- α-quartz silicon dioxide [P3221, #154], silicon self-interstitial, charge +3, spin 1/2, about C1 symmetry, nucleus: O with 2 Si at 1.60 to 1.62 Å, 3.28 Å from the atom with the most spin: HSE (remark: this charge is never the stable one) oxygen-17 hyperfine interaction tensor eigenvalue closest to zero -4.52 MHz, principal component of A(¹⁷O) with the second-largest magnitude -4.59 MHz, ¹⁷O A-tensor eigenvalue of largest magnitude -10.8 MHz, core-polarisation term of the isotropic ¹⁷O HFCC 1.34 MHz